DFT results

| formula | symmetry | system | method | remark | result |
|---|---|---|---|---|---|
| 6H-Ba<sub>4</sub>Ta<sub>2</sub>O<sub>9</sub> | P6<sub>3</sub>/m | Rb replacing Ba (site 3 of 3), 1 in 8 | DFT (PBEsol) | - | net μ<sub>spin</sub> per cell 1 μB; highest spin magnetic moment among all atomic sites 0.196 μB |
| HfTaFe<sub>4</sub> | P-3m1 | neutral Fe vacancy defect (site 2 of 3), 36-atom cell, from the pure elements | PET-OMat-S (machine-learned potential) | - | defect formation enthalpy ΔH<sub>f</sub> 1.93 eV |
| Ca<sub>2</sub>Rh<sub>3</sub>P | R-3m | neutral Ca vacancy defect, 24-atom cell, from the pure elements | DFT-LDA | doubtful: it includes the strain energy of another functional's geometry | defect formation enthalpy ΔH<sub>f</sub> 2.56 eV |
| Ba<sub>4</sub>CuAgAu<sub>8</sub>Sb<sub>6</sub> | I-42m | - | MACE-MPA-0 (machine-learned potential) | - | maximum zone-centre vibrational frequency of the computational cell 146.1 cm^-1; mixing energy relative to Ba<sub>2</sub>AgAu<sub>4</sub>Sb<sub>3</sub> and Ba<sub>2</sub>CuAu<sub>4</sub>Sb<sub>3</sub> in the P-4m2 structure -2.872 meV atom⁻¹ |
| Ti4Mn4Co4Sn3Ge | P-43m | - | SOGGA | - | mixing energy relative to TiMnCoGe and TiMnCoSn in the F-43m structure 11.96 meV atom⁻¹ |
| LaIrRhAs<sub>2</sub>(100) surface | P4/nmm | 6.5 Å film | rev-vdW-DF2 | - | density of electronic states g(E) within roughly 0.2 eV on either side of the Fermi level 0.731 states/eV per atom |
| Sc2CoGa | Fm-3m | (110) surface, 6.8 Å film | SOGGA | not the ground state | density of electronic states g(E) within roughly 0.2 eV on either side of the Fermi level 0.910 states/eV per atom; spin polarisation in the vicinity of the Fermi level 9.97 %; highest spin magnetic moment among all atomic sites 0.950 μB |
| ZrTaCr2O8 | Cmmm | neutral Cr vacancy, 24-atom cell | r2SCAN meta-GGA | - | density of electronic states g(E) within roughly 0.4 eV on either side of the Fermi level 0.207 states/eV per atom; spin polarisation in the vicinity of the Fermi level 99.62 %; net μ<sub>spin</sub> per cell 4 μB; highest spin magnetic moment among all atomic sites 2.133 μB |
| LuCrO<sub>4</sub>(110) surface | I4<sub>1</sub>/amd | 9.9 Å film | DFT (PBEsol) | - | density of electronic states g(E) within roughly 0.2 eV on either side of the Fermi level 0.569 states/eV per atom; spin polarisation in the vicinity of the Fermi level 99.41 %; highest spin magnetic moment among all atomic sites 1.043 μB |
| CaFe2BiO6 | R3 | - | HSE06 hybrid DFT | - | highest spin magnetic moment among all atomic sites 3.938 μB |
| ordered Cd<sub>0.8</sub>Hg<sub>0.2</sub>Se<sub>0.2</sub>Te<sub>0.8</sub>(010) surface | Cm | 4.5 Å film | r2SCAN meta-GGA | - | theoretical minimum direct band gap 2.139 eV |
| Ag<sub>3</sub>Zn<sub>3</sub>Al(0001) surface | P6<sub>3</sub>/m | 4.4 Å film | HSE06 hybrid DFT | - | theoretical band gap 0.00 eV |
| cubic TaC | - | Sc replacing Ta, 1 in 27 | DFT (PBEsol) | - | ΔE<sub>sub</sub> -0.95 eV |
| Ag<sub>2</sub>GeS<sub>2</sub>Te(100) surface | Imm2 | 6.2 Å film | r2SCAN meta-GGA | - | E<sub>vac</sub> − E<sub>CBM</sub> 4.48 eV |
| ScPd14Zn | P4/mmm | neutral B interstitial, 32-atom cell, from the pure elements | PET-OMat-S (machine-learned potential) | - | defect formation enthalpy ΔH<sub>f</sub> -1.10 eV |
| SrMgCu<sub>2</sub> | P6<sub>3</sub>/mmc | - | DFT-LDA | - | density of electronic states g(E) within roughly 0.4 eV on either side of the Fermi level 0.465 states/eV per atom |
| Zr<sub>4</sub>AgAu<sub>3</sub>Zn<sub>8</sub> | Imm2 | - | HSE06 hybrid DFT | - | theoretical band gap 0.00 eV |
| Y<sub>4</sub>PoTe<sub>3</sub> | Pm-3m | - | PET-MAD-S 1.6 (machine-learned potential) | - | ΔE<sub>f</sub> -1.41 eV atom⁻¹ |
| D019 WIr<sub>3</sub> | - | Nb replacing W, 1 in 6 | r2SCAN meta-GGA | - | density of electronic states g(E) within roughly 0.4 eV on either side of the Fermi level 0.497 states/eV per atom |
| CrWCN | P3m1 | - | DFT (PBEsol) | - | bulk modulus K 380 GPa |
| ZnPbTi<sub>4</sub>N<sub>2</sub> | P-6m2 | O replacing N, 12.5% O | rVV10 | - | density of electronic states g(E) within roughly 0.4 eV on either side of the Fermi level 0.643 states/eV per atom |
| SrRhGa | P4/nmm | (100) surface, 4.4 Å film | HSE06 hybrid DFT | doubtful: it includes the strain energy of another functional's geometry | surface energy σ 0.95 J/m² |
| SnGe<sub>4</sub>Si<sub>7</sub> | Cm | - | r2SCAN meta-GGA | doubtful: it includes the strain energy of another functional's geometry | ΔE<sub>f</sub> 0.07 eV atom⁻¹ |
| hexagonal BaFeO<sub>3</sub> | - | - | r2SCAN meta-GGA | - | density of electronic states g(E) within roughly 0.4 eV on either side of the Fermi level 0.233 states/eV per atom; spin polarisation in the vicinity of the Fermi level -90.78 %; highest spin magnetic moment among all atomic sites 3.766 μB |